When the yttrium thiophosphate (213) surface (I4₁/acd, No. 142) (terminated by S (out of PS) over 2 S (out of Y₂S₂), S, 2 S, 2 Y (out of Y₂S₂), P (out of PS) and P₃S₃, from the bulk band edges) is calculated with HSE, the ionization potential is 7.15 eV. When the CuAu-type NiPt (001) surface (terminated by a half-occupied layer of Ni over Pt) is calculated with r²SCAN, the tensile surface stress averaged over directions is 1.2 N/m.